Calculations on gaseous Ga(NHMe)3 (name: tris(methylamido)gallium) with binary-encounter-Bethe (BEB) theory on Hartree-Fock orbitals with an ωB97M-V threshold (remark: not checked against measurements) yield a Maxwellian electron-impact ionization rate coefficient at Te = 2 eV of 7.6e-16 m³/s, a Maxwellian electron-impact ionization rate coefficient at Te = 3 eV of 4.8e-15 m³/s, a Maxwellian electron-impact ionization rate coefficient at Te = 5 eV of 2.7e-14 m³/s and a Maxwellian electron-impact ionization rate coefficient at Te = 10 eV of 1.3e-13 m³/s.

Calculations on gaseous Mo(iPrCp)2H2 (name: dihydridobis(isopropylcyclopentadienyl)molybdenum) with binary-encounter-Bethe (BEB) theory on Hartree-Fock orbitals with an ωB97M-V threshold (remark: not checked against measurements; Hartree-Fock's electronic state may differ from DFT's) yield a Maxwellian electron-impact ionization rate coefficient at Te = 2 eV of 2.4e-15 m³/s, a Maxwellian electron-impact ionization rate coefficient at Te = 3 eV of 1.3e-14 m³/s, a Maxwellian electron-impact ionization rate coefficient at Te = 5 eV of 6.9e-14 m³/s and a Maxwellian electron-impact ionization rate coefficient at Te = 10 eV of 3.2e-13 m³/s.